Calculated properties

1. amorphous SiO₂ with 4.1 OH/nm², reaction O-H* + SiH2(NEt2)2 → O-SiH2(NEt2)* + HNEt2 (first ligand exchange), lateral cell area of 1.45 nm²: ωB97M-V//r2SCAN+rVV10 (remark: not checked against measurements; one patch of a glass that a learned potential made) E_ads of the unreacted molecule (negative = bound) -1.19 eV, net reaction energy including product desorption, from separated reactants to separated products -1.21 eV, overall reaction energy at the best site found, separated reactants to separated products -1.33 eV
2. silicon (100) surface in the 2×1 reconstruction with one fluorine atom at each end of every dimer, etch step F2(g) → F (on a further Si) + F (on the site's neighbour Si and a further Si), with the surface's Si-Si parted (the first reaction of F2 near the C-Si back bond of (*Si)2CF2; once the site has reacted with 1 F2; C in place of the reacting Si atom), 1.18 nm² slab model: RPBE//r2SCAN+rVV10 (remark: not checked against measurements) adsorption energy ΔE_ads of the unreacted species (more negative = more strongly bound) 0.12 eV, energy of reaction (infinitely separated reactants to product) -5.16 eV